DFT results

CaIrB (Cmce, #64) by r²SCAN → zz component of the Ir electric-field-gradient tensor in its principal axis system -58.0 ×10²¹ V/m², Ir quadrupolar asymmetry parameter ηQ 0.23
Sc2Ir2Ga3 (C2/m) by r²SCAN → zz component of the Ir electric-field-gradient tensor in its principal axis system 14.9 ×10²¹ V/m², Ir quadrupolar asymmetry parameter ηQ 0.82
Sr2Rh4PtSn3 (P-4m2) by r²SCAN → zz component of the Pt electric-field-gradient tensor in its principal axis system 1.99 ×10²¹ V/m², Pt quadrupolar asymmetry parameter ηQ 0.00
LaIrPtGe2 (P4/nmm, #129) by r²SCAN → zz component of the Ir electric-field-gradient tensor in its principal axis system -2.13 ×10²¹ V/m², Ir quadrupolar asymmetry parameter ηQ 0.00
ZrRhAu (P6_3/mmc, #194) by r²SCAN → zz component of the Au electric-field-gradient tensor in its principal axis system -6.38 ×10²¹ V/m², Au quadrupolar asymmetry parameter ηQ 0.00, abs(CQ) for Au 84.3 MHz, highest Au NQR frequency 42.2 MHz
La5Au2In (I4/mcm) by r²SCAN → zz component of the Au electric-field-gradient tensor in its principal axis system -8.94 ×10²¹ V/m², Au quadrupolar asymmetry parameter ηQ 0.99, abs(CQ) for Au 118 MHz, highest Au NQR frequency 68.0 MHz
HfRhIrIn (I-4m2) by r²SCAN → zz component of the Ir electric-field-gradient tensor in its principal axis system 5.18 ×10²¹ V/m², Ir quadrupolar asymmetry parameter ηQ 0.00, abs(CQ) for Ir 102 MHz, highest Ir NQR frequency 51.1 MHz
Ti3IrAl2C (Fd-3m, #227) by r²SCAN → zz component of the Ir electric-field-gradient tensor in its principal axis system 15.1 ×10²¹ V/m², Ir quadrupolar asymmetry parameter ηQ 0.00
BaCaNiGa (R3m, #160) by r2SCAN+rVV10 → zz component of the Ba electric-field-gradient tensor in its principal axis system -9.93 ×10²¹ V/m², Ba quadrupolar asymmetry parameter ηQ 0.14, abs(CQ) for Ba 56.7 MHz, highest Ba NQR frequency 28.4 MHz, zz component of the Ca electric-field-gradient tensor in its principal axis system 0.60 ×10²¹ V/m², Ca quadrupolar asymmetry parameter ηQ 0.12
LaPdAuSn2 (I-4m2, #119) by r²SCAN → zz component of the Au electric-field-gradient tensor in its principal axis system -3.56 ×10²¹ V/m², Au quadrupolar asymmetry parameter ηQ 0.00, abs(CQ) for Au 47.1 MHz, highest Au NQR frequency 23.6 MHz
Ta2RhAu (P4/mmm, #123) by r²SCAN → zz component of the Ta electric-field-gradient tensor in its principal axis system 3.71 ×10²¹ V/m², Ta quadrupolar asymmetry parameter ηQ 0.00, abs(CQ) for Ta 285 MHz, highest Ta NQR frequency 61.0 MHz, zz component of the Au electric-field-gradient tensor in its principal axis system -24.2 ×10²¹ V/m², Au quadrupolar asymmetry parameter ηQ 0.00
CsHgScSe3 (Cmcm) by r2SCAN+rVV10 → zz component of the Hg electric-field-gradient tensor in its principal axis system -17.8 ×10²¹ V/m², Hg quadrupolar asymmetry parameter ηQ 0.42
Ba4Pt3Au (Pmm2, #25) by r²SCAN → zz component of the Au electric-field-gradient tensor in its principal axis system 19.9 ×10²¹ V/m², Au quadrupolar asymmetry parameter ηQ 0.39, abs(CQ) for Au 263 MHz, highest Au NQR frequency 135 MHz
LaAuIn4 (Cmcm, #63) by r²SCAN → zz component of the Au electric-field-gradient tensor in its principal axis system 2.35 ×10²¹ V/m², Au quadrupolar asymmetry parameter ηQ 0.43
Y8PtGe3Te4 (R-3m, #166) by r2SCAN+rVV10 → zz component of the Pt electric-field-gradient tensor in its principal axis system -6.51 ×10²¹ V/m², Pt quadrupolar asymmetry parameter ηQ 0.00
Hf3Mo2Au (P4/mmm) by r²SCAN → zz component of the Au electric-field-gradient tensor in its principal axis system -28.4 ×10²¹ V/m², Au quadrupolar asymmetry parameter ηQ 0.00